DFT results

- cubic yttrium(III) oxide, Va_Y–N_O, charge -1, spin 1/2, on the Y site with 6 O at a mean 2.28 Å, about C1 symmetry, nucleus: Y with 5 O at 2.25 to 2.30 Å and 1 N at 2.41 Å, 2.41 Å from the atom with the most spin: DD-PBE0 on HSE06 geometries (remark: this charge is never the stable one; the isotropic part lacks core polarization) isotropic hyperfine constant a of yttrium-89 5.33 MHz, ⁸⁹Y dipolar hyperfine coupling constant T (A∥ = A_iso + 2T) -0.73 MHz